Q: What does an optimally tuned hybrid with spin-orbit coupling give for AsON (#24)?
A: The theoretical band gap is 4.69 eV.